[LDA] ScO2 (C2/m), P substituting for O (next to 4 Sc), 1 in 16 (remark: doubtful): computed widest gap near the Fermi level = 1.260 eV
[HSE] Ti3Pt2NiSi3 (Imm2): mean electron effective mass = 1.19 m_e
[DSH] CsMnBiCl6 (P312), neutral Cs interstitial, 27-atom cell: computed widest gap near the Fermi level = 3.256 eV, computed gap between filled and empty levels = 3.082 eV, net spin moment of the cell = 14 μB, largest spin moment on one atom = 4.664 μB
[HISS] tetragonal Ta2La3N6 (I4/mmm, No. 139), (101)-oriented surface, t_film = 11.9 Å: work function = 2.2 eV
[PET-OMAD-S (machine-learned potential)] triclinic Mo3TiSe3Te5 (P1, No. 1), neutral Va_Te (site 1 of 5), 24-atom cell, chemical potentials of the pure elements (remark: doubtful: it includes the strain energy of another functional's geometry): formation energy = 2.9 eV
[HSE] tetragonal Al5Cu3Co (I-4m2, No. 119), (100)-oriented surface, t_film = 6.0 Å: density of states within about 0.2 eV of the Fermi level = 0.241 states/eV per atom, spin polarisation near the Fermi level = 7.10 %, largest spin moment on one atom = 1.492 μB
[GGA-PBEsol] Sr5Pd2Ag (Fmmm), neutral Sr interstitial, 32-atom cell, from the pure elements (remark: doubtful: it relaxed to a cell whose proportions differ from the given one's by over 8%): formation energy = 2.4 eV
[r²SCAN+SOC] tetragonal MoTa (P4mm, No. 99), (110)-oriented surface, t_film = 4.5 Å (remark: doubtful: it includes the strain energy of another functional's geometry): surface energy = 2.9 J/m2
[HSEsol] hexagonal Cu3Si (tricopper silicide) (P6_3/mmc, No. 194), (0001)-oriented surface, t_film = 8.1 Å (remark: doubtful): work function = 4.8 eV
[optB86b-vdW] YInAl6N8 (Pm), neutral Al vacancy (site 2 of 6), 32-atom cell, from the pure elements (remark: doubtful: it includes the strain energy of another functional's geometry): formation energy = 8.5 eV
[LAK] orthorhombic YLa3Sb4 (Cmmm, No. 65) (remark: doubtful: it includes the strain energy of another functional's geometry): formation energy = -1.3 eV/atom
[HSE] trigonal Ga4In2PSb5 (P3m1, No. 156), Sn_Sb (site 1 of 5), 1/20 substitution: computed gap between filled and empty levels = 0.000 eV